Computed values

Crystal & Symmetry & Case & Functional & Remark & Result \\
\hline
WMoS3Se & - & sheet, +2% uniaxial strain in its plane, at right angles to a shortest lattice vector, other dimensions held & WC & - & hole mass (harmonic mean over directions) 2.553 m_e \\
Na2BaSiSe4 & I-42m & - & HSE06 & - & formation energy -1.32 eV/atom \\
AgSn$_2$InTe$_4$ & P2/m & biaxial ε$_∥$ = +3%, (100) plane & PET-OMAD-S (machine-learned potential) & - & volume 28.9 Å³/atom \\
Sr$_2$Ta$_3$O$_8$ & C2/m & - & PBEsol & doubtful: a missing or small moment may come from starting with too little spin, or none & density of states within about 0.4 eV of the Fermi level 0.346 states/eV per atom \\
BiH$_3$ & Ama2 & - & sX-LDA & - & calculated band gap 2.32 eV \\
PbCu2SiTe4 & I222 & - & r2SCAN & - & density 6.315 g/cm³; mean distance to the nearest neighbour 2.614 Å; lattice constant a 7.021 Å; lattice constant b 7.803 Å; lattice constant c 8.378 Å; mean distance from the Pb site to its 8 nearest neighbours 3.467 Å \\
Ta$_3$NbFe$_4$Co$_4$Ga$_4$ & P$\bar{4}$3m & biaxial ε$_∥$ = +3%, (111) plane & PBEsol & doubtful & energy relative to the unstrained cell 28.50 meV/atom \\
Mg3ZnSeS2Te & Fmm2 & - & r2SCAN & - & formation energy -1.28 eV/atom \\
FeRh$_2$Al$_3$ & P4/mmm & - & WC & - & calculated band gap 0.00 eV \\
Mg$_4$La$_2$PtZn & Amm2 & - & r2SCAN & - & density of states within about 0.2 eV of the Fermi level 0.581 states/eV per atom; shear modulus (Hill average) 26.99 GPa; Young's modulus (Hill average) 69.25 GPa; Poisson's ratio (Hill average) 0.283; longitudinal speed of sound in a polycrystal 4.027 km/s; transverse speed of sound in a polycrystal 2.216 km/s \\
RuPdSi & P4/nmm & - & HSE06 & doubtful: it includes the strain energy of another functional's geometry & formation energy -0.45 eV/atom \\
Rh$_3$Au$_5$ & I$\bar{4}$m2 & - & PET-OMat-S (machine-learned potential) & - & formation energy 0.15 eV/atom \\